Computed values

Q: What does DFT (PBEsol) give for GaCsP (Immm)?
A: The density of states within about 0.4 eV of the Fermi energy is 0.225 states/eV per atom.

Task: estimate the MGGAC result for Ni3PdCo2Fe6 (P2/m).
Answer: density of states within about 0.4 eV of the Fermi energy 0.721 states/eV per atom, electron spin polarization in an energy window around EF -63.05 % and maximum site-projected spin moment 2.979 μB

Q: What does DFT (r2SCAN) give for Ba2MgSi2O7 (P-421m)?
A: The ΔEf is -3.3 eV per atom.

Task: estimate the TM result for a scandium atom occupying a zirconium lattice site in Pd9Zr2Ge (P4/mmm) (1 in every 4 substituted) (remark: doubtful: it includes the strain energy of another functional's geometry).
Answer: energy of substitution -0.2 eV

Q: What does hybrid DFT (HSE06) give for the (100) surface of Zr4N3 (I4/mmm) (thickness t = 6.8 Å)?
A: The vacuum work function is 2.5 eV.

Task: estimate the HISS result for the (110) surface of CoSc2Mg (P4/mmm) (thickness t = 4.4 Å) (remark: doubtful: it includes the strain energy of another functional's geometry).
Answer: surface energy 1.4 J/m²

Task: estimate the PET-OMat-S (machine-learned potential) result for a neutral molybdenum monovacancy (8-fold site) in FeMo4Ta5 (P4/mmm) (40 atoms per supercell, pure elements as reference).
Answer: energy of formation 3.1 eV

Task: estimate the DFT (r2SCAN) result for a neutral aluminum monovacancy (next to 6 Al, 2 Pt, 4 Rh and 2 Ru) in Al3PtRhRu (Amm2) (24 atoms per supercell, pure elements as reference).
Answer: energy of formation 2.9 eV